## α-cristobalite SiO2(101) with 4.9 single silanols per nm², band of the antisymmetric N-C stretch of CH3 bonded to N (3 modes per cell) at the reacting site after the step Mg-O-H* + Hf(NMe2)4 → Mg-O-Hf(NMe2)3* + HNMe2 (earlier: MgCp2 binds at O-H and loses Cp as CpH, then H2O replaces the grafted group's Cp with OH, releasing CpH), 1.6 nm² cell
rev-vdW-DF2 results
remark: not checked against measurements; the product may have lower forms
infrared intensity (per cell, field normal to the surface): 41 km/mol

## β-Si3N4(0001) surface terminated with 6.0 NH2 and 6.0 NH per nm², band of the Si-N stretch of NH2 bonded to Hf and Si (2 modes per cell) at the reacting site after the step N-HfCl(NH2)2* + NH3 → N-Hf(NH2)3* + HCl (earlier: HfCl4 binds at N-H and loses Cl as HCl, then NH3 replaces the grafted group's Cl with NH2, releasing HCl (twice)), 1.5 nm² supercell
r2SCAN+rVV10 results
remark: not checked against measurements; the product may have lower forms; less sure, as it couples to atoms that were held
infrared intensity (per cell, field normal to the surface): 14 km/mol

## hydroxylated α-Al2O3(0001), with 15.3 bridging OH per nm², band of the torsion of OH bonded to Hf (one mode per cell) at the reacting site before the step O-H* + O-Hf(OH)3* → (O)2Hf(OH)2* + H2O (earlier: HfCl4 binds at O-H and loses Cl as HCl, then H2O replaces the grafted group's Cl with OH, releasing HCl (three times)), 1.4 nm² cell
DFT (PBEsol) results
remark: not checked against measurements; less sure, as it couples to atoms that were held
infrared intensity (per cell, field normal to the surface): 26 km/mol

## 2×1-reconstructed (100) face of silicon with one hydrogen atom chemisorbed on every dimer atom, band of the antisymmetric Si-O stretch of O bonded to C and Si (mixed with the O-C stretch of CH3 bonded to O; one mode per cell) at the reacting site after the step Si-H* + Si(nPr)(OMe)3 → Si-Si(nPr)(OMe)2* + MeOH, 1.2 nm² supercell
DFT (PBEsol) results
remark: not checked against measurements; the product may have lower forms; rough, from few k-points
infrared intensity (per cell, summed over both in-plane directions): 91 km/mol